crystal	space group	system	theory	remark	result
monoclinic ordered CuGaS$_{1.5}$Te$_{0.5}$	C2	arsenic substituting for sulfur (site 1 of 2), 1 of 12 replaced	DSH	doubtful	calculated max. energy gap near E$_{F}$ 0.867 eV; net spin magnetic moment per cell 1 Bohr magnetons
hexagonal CsY$_{2}$TlSe$_{4}$	P-6m2	(11-20)-oriented surface, d$_{slab}$ = 4.1 Å	HSE	-	EA 2.41 eV
rhombohedral Ti$_{8}$C$_{4}$NO$_{3}$	R-3m	-	LDA	-	density of states within about 0.4 eV of the Fermi energy 0.386 states/eV per atom
tetragonal CuSn$_{4}$	P4/nbm	(101)-oriented surface, d$_{slab}$ = 6.4 Å	r²SCAN	-	calculated band-gap energy 0.00 eV
TlSe-type TlS	-	(100)-oriented surface, d$_{slab}$ = 7.7 Å	GGA-PBEsol	-	ionization energy 5.73 eV
rhombohedral YSc$_{4}$CuS$_{8}$	R3m	bromine substituting for sulfur (next to 1 Cu and 3 Sc), 1 of 16 replaced	GGA-PBEsol	-	substitutional energy 0.24 eV
BaPt$_{2}$Zn$_{4}$	-	(100) film, thickness: approx. 8 Å, indexing: ordered cell, substitution: Cd for outermost Zn	HSEsol	-	E$_{vac}$ − E$_{F}$ 3.79 eV
monoclinic Bi$_{3}$SbS$_{2}$Se$_{2}$Te$_{2}$	Pm	-	rev-vdW-DF2	-	alloy formation enthalpy from the Pm parent compounds Sb$_{2}$SSeTe and Bi$_{2}$SSeTe 0.656 meV atom⁻¹
Zn3MoN4	Pmn21	O substituting for N (site 2 of 3), 1 in 16	WC	-	net spin magnetic moment per cell 0.935 Bohr magnetons; largest single-site spin moment (m$_{max}$) 0.469 Bohr magnetons
Co3Zn	P-6m2	(11-20) surface, 7.5 Å film	r2SCAN+rVV10	-	calculated band-gap energy 0.00 eV
tetragonal Au$_{2}$Cu	I4/mmm	(001)-oriented surface, d$_{slab}$ = 5.5 Å	AM05	-	E$_{vac}$ − E$_{F}$ 4.88 eV
rhombohedral In$_{3}$Al$_{2}$N$_{2}$P$_{3}$	R3m	(11-20)-oriented surface, d$_{slab}$ = 5.7 Å	GGA-PBEsol	-	calculated direct band gap 0.830 eV
monoclinic Ba$_{3}$WO$_{6}$	C2/m	(010)-oriented surface, d$_{slab}$ = 9.1 Å	HSE	-	calculated direct band gap 3.351 eV
tetragonal Hf$_{3}$Si	I-4	(110)-oriented surface, d$_{slab}$ = 7.6 Å	r²SCAN	-	E$_{vac}$ − E$_{F}$ 3.42 eV
monoclinic Ga$_{2}$NAs	Pm	-	r²SCAN	-	density of states within about 0.4 eV of the Fermi energy 0.079 states/eV per atom
orthorhombic YScO$_{3}$	Pnma	hafnium substituting for yttrium, 1 of 8 replaced	r²SCAN	-	substitutional energy 2.94 eV